Calculated properties

r²SCAN+rVV10 predicts that AsH$_{3}$ on hydroxylated β-phase Ga$_{2}$O$_{3}$(010), 5.8 terminal and 5.8 bridging OH per nm² (coverage 0.73 per nm², intact) (remark: not checked against measurements) has an adsorption energy (negative if bound) of -0.42 eV.
binary-encounter-Bethe (BEB) theory on G0W0 levels//ωB97X-D3(BJ) predicts that gaseous Si(CH2SiMe3)(OMe)3 (name: trimethoxy(trimethylsilylmethyl)silane) (remark: not checked against measurements) has a total electron-impact ionization cross section at 12 eV of 0.810 Å², a total electron-impact ionization cross section at 15 eV of 3.81 Å², a total electron-impact ionization cross section at 20 eV of 11.2 Å², a total electron-impact ionization cross section at 30 eV of 22.2 Å², a total electron-impact ionization cross section at 50 eV of 31.2 Å² and a total electron-impact ionization cross section at 70 eV of 33.2 Å².
PBEsol on r²SCAN geometries predicts that vacancy-mediated migration of rhodium in RuSi (Pm-3m, No. 221) (on Si's site, paired with a vacancy of Si) (remark: the same calculation in r2SCAN missed its lab check; an upper bound) has an activation energy of diffusion at a fixed vacancy concentration of 2.12 eV.
TASK on r²SCAN geometries predicts that In-doped wurtzite CdSe (P6₃mc) with In on 2.78% of the Cd sites (4.9×10²⁰ cm⁻³) (periodic array of neutral dopants, at the undoped r2SCAN+rVV10 lattice, no spin-orbit coupling) (remark: the same calculation in HSE06 missed its lab check) has a calculated change in the band gap on doping (between the host-like band edges) of -0.114 eV.
DFT (PBEsol) predicts that H diffusion along the coincidence interface of Mo(001) with TiN(001) (matched at 8:9 surface cells, rotated by 45°, TiN strained by -0.7% and -0.7%) (remark: the same calculation in r2SCAN missed its lab check; an idealized interface) has a migration barrier of the interstitial H (along [010]) of 0.56 eV and a migration barrier of the interstitial H (along [-100]) of 0.56 eV.
HISS predicts that a missing sulfur atom with 2 added hydrogen atoms near the monolayer-WS$_{2}$/amorphous-HfO$_{2}$ interface (1.5 Å into the monolayer WS2 from interface 1) (remark: one site in one model; one charge is only metastable; the same calculation in HSE06 missed its lab check) has a transition level above valence band of monolayer WS2 (-1/-2) of 2.42 eV.
HSE06 on r²SCAN geometries predicts that Ge (Fd-3m) with Be on 3.12% of the Ge sites (1.4×10²¹ cm⁻³) (periodic array of neutral dopants, at the undoped r2SCAN lattice, no spin-orbit coupling, conduction band edge taken at L) (remark: not checked against measurements) has a Fermi level below the valence band edge (undoped host with as many holes in jellium) of 0.741 eV.
LAK on r²SCAN geometries predicts that an O atom (bonded to 4 In at 2.10 to 2.28 Å) in glassy In$_{2}$O$_{3}$ (defect-free, quenched sample 7) (remark: such values missed their lab check; a learned potential made the glass) has a quadrupole coupling C_Q of ¹⁷O of -1.58 MHz.
optB88-vdW//rev-vdW-DF2 predicts that the reaction SiH3Cl* → SiH3* + Cl* on Ni-terminated δ-Ni2Si(100) (axes b < a < c) precovered with 5.7 Cl per nm² (1.05 nm² cell) (remark: the same calculation in rev-vdW-DF2 missed its lab check on clean surfaces' barriers; the layer rearranges into a higher form than its reference, and a lower one may exist; the barrier may be too high, as the path starts above the reactants' lowest state) has an activation barrier from the adsorbed reactant of 0.34 eV.
r²SCAN+rVV10 predicts that a single Ge adatom on Zn(0001) has a distance to the nearest Zn atom (at the easiest hop's saddle) of 2.46 Å, a height above the clean surface's outermost atom (at the easiest hop's saddle) of 1.90 Å, a Bader charge (at the easiest hop's saddle) of -0.14 e and a magnitude of its Hirshfeld spin moment (at the easiest hop's saddle) of 0.00 μB.
r²SCAN+rVV10 predicts that monolayer PtS2 on a polar monolayer of CuGaP2Se6 (√3×√3 on 1×1 cells, rotated by 30°, the polar layer strained to fit, the polar layer's dipole away from PtS2, which lies on its side without the Cu) (remark: not checked against measurements; the polarity is only the starting one, as the polar layer doesn't keep both) has a valence band maximum relative to the vacuum above (at K in the supercell's folded zone) of -5.410 eV, a share of the valence band maximum on layer 1 from the bottom of 99 %, a share of the valence band maximum on layer 2 from the bottom of 1 %, a conduction band minimum relative to the vacuum above (at 0.67 of the way from Γ to K in the supercell's folded zone) of -4.632 eV, a share of the conduction band minimum on layer 1 from the bottom of 5 % and a share of the conduction band minimum on layer 2 from the bottom of 95 %.
RPBE//rev-vdW-DF2 gives the reaction MoO2Cl* → MoOCl* + O* on Si-terminated Mo3Si(110) precovered with 8.9 O per nm² (1.35 nm² cell) (remark: the surface itself rearranges; the layer rearranges into a higher form than its reference, and a lower one may exist; the layer has a lower arrangement that the search missed; the barrier may be far too high, as the path may not begin at the reactant's lowest pose) an activation barrier from the adsorbed reactant of 0.60 eV.
rev-vdW-DF2 gives H$_{2}$O(ads) → OH(ads) + H(ads) on Rh(111) at a PF$_{3}$ precoverage of 3.0 nm⁻² (1.01 nm² cell) (remark: not checked against measurements) a reaction energy (each species adsorbed separately) of 0.05 eV.
r²SCAN+rVV10 on r²SCAN geometries predicts that an added Co atom in a-HfAl$_{2}$O$_{5}$ (charge +2, mean over cells) (remark: not checked against measurements; a learned potential made the glass; a lower path may be missing) has a barrier to migrate 10 Å from its lowest site of 2.32 eV.
r²SCAN+rVV10 predicts that the band of the antisymmetric C-H stretch of CH3 bonded to three Mo (one mode per cell) at the reacting site after the step OMe* → O* + CH3* (earlier: OMe is adsorbed alone) on clean (110) surface of molybdenum (1.1 nm² cell) (remark: the product may have lower forms) has a mean length of the stretching bonds of 1.126 Å and a Cartesian force constant between the bond's two atoms (along the bond) of 22.5 eV/Å².
r²SCAN on HSE06 geometries predicts that an arsenic-vacancy complex ($\mathrm{As_{Ge}}$–$\mathrm{V_{Ge}}$) in Ge (at the measured lattice, charge 0, spin 1/2, about Cs symmetry, nucleus: Ge with 4 Ge at 2.44 to 2.47 Å, 4.19 Å from the atom with the most spin, mean of 2 alike) (remark: probably depends on the cell's size; sensitive to the k-mesh; rough, as it's sensitive to the k-mesh; the isotropic part lacks core polarization) has an isotropic ⁷³Ge hyperfine coupling a of -7.25 MHz and an axial ⁷³Ge hyperfine coupling b (A∥ = a + 2b) of -2.40 MHz.
r²SCAN+rVV10 gives the reaction La(dmae)2* + Cl* → La vacancy + LaCl(dmae)2(g) (dmae = 2-dimethylaminoethoxide) at a top La atom (originally bonded to 8 Cl) on LaCl3(10-10) (1.96 nm² cell) (remark: not checked against measurements) a desorption energy of the etch product of 5.07 eV.
B2GP-PLYP-D3(BJ)//ωB97X-D3(BJ) predicts that the gas-phase dipolar dissociation e⁻ + Cr(CO)$_{4}$(N$_{2}$) → Cr(CO)$_{3}$(N$_{2}$)⁻ + CO⁺ + e⁻ (remark: not checked against measurements; the double hybrid and the other functionals disagree; spin-contaminated) has a thermochemical threshold energy at 0 K of 15.34 eV.
r²SCAN + one-dimensional multiphonon theory with HSE06 coupling predicts that a zinc vacancy ($\mathrm{V_{Zn}}$) in ZnSe (net spin 1 μB at charge +1 and 0 μB at charge 0) (remark: the same atoms are lower as another defect; the spin is unsure; one charge would lose its carrier to a band; depends on the cell's size; such values missed their lab check badly, and real capture can be far faster) has a direct multiphonon capture cross-section at 300 K (hole capture at charge 0) of 2.3e-15 cm².
ωB97M-V/C-PCM//B3LYP-D4 gives aqueous Ta–N bond cleavage by H$_{2}$O$_{2}$ (O–O bond intact) in the TaO(OH)$_{2}$-NHTaO(OH)$_{2}$ cluster model of an oxidized tantalum nitride surface (3 further explicit waters, etchant at 1 mol/L, a path on which the metal first binds the new group) (remark: this method missed its lab check; the metal has fewer neighbors than in many solids, so may react far more easily than its film; the metal may hold too few waters; ωB97M-V's barriers on metals are below measured ones; forms with a further bridge, which can be much lower, were left out) a Gibbs energy barrier at 25 °C (largest rise from the reactants or any minimum reached first) of 44.1 kJ/mol and a log10 of the Eyring rate per bond in s⁻¹ (25 °C, 1 mol/L of etchant) of 5.1.
HSE06 hybrid DFT gives Ga on Hf's site next to a vacancy of O in HfZrO4 (Pc) (polar orthorhombic phase, Hf and Zr in alternate (001) planes, charge +2, spin 1/2, on the O site with 2 Hf and 1 Zr at a mean 2.11 Å, about C1 symmetry, nucleus: Zr with 7 O at 2.02 to 2.32 Å, 2.32 Å from the atom with the most spin) (remark: the isotropic part lacks core polarization) an axial ⁹¹Zr hyperfine coupling b (A∥ = a + 2b) of 0.44 MHz.
DD-PBE0 on HSE06 geometries gives a boron dopant on a magnesium site neighboring an oxygen vacancy ($\mathrm{B_{Mg}}$–$\mathrm{V_{O}}$) in MgO (charge 0, spin 1/2, about Cs symmetry, nucleus: O with 5 Mg at 1.96 to 2.05 Å, 2.81 Å from the atom with the most spin, mean of 2 alike) an isotropic ¹⁷O hyperfine coupling a of -27.9 MHz, an axial ¹⁷O hyperfine coupling b (A∥ = a + 2b) of -4.52 MHz, a quadrupole coupling eQVzz/h of ¹⁷O of 1.67 MHz and a net spin on the atom (in its Voronoi cell) of 0.036 electrons.
PBEsol ΔSCF on r²SCAN+rVV10 geometries gives a surface Ti atom (bonded to 5 N, and to O of the adsorbate; level with the adsorbate-free surface's top heavy atom) beside the adsorbed product of the step CoCp(CO)2 → Co(C5H5)(CO)* + CO* on clean (100)-oriented TiN surface (coverage 0.86 per nm²) (remark: its lab check passed, but had no case like this; the product may have lower forms) a core-level Ti 2p3/2 binding-energy shift (relative to the substrate's own line) of 0.26 eV.
ωB97M-V/SMD//B3LYP-D4 gives the first transition state in the aqueous cleavage of the Si-C bond of SiF3-CH=CH2 (a cluster model of a low-k film, as made or after a plasma) by water (3 further explicit waters, in pure water, associative path; at this point: Si-O forms) a Si-C Wiberg bond order (bond to the leaving group) of 0.81, an intrinsic atomic orbital charge on the central Si of 1.95 e, an intrinsic atomic orbital charge on the leaving C of -0.63 e and a Si-O Wiberg bond order (forming bond) of 0.21.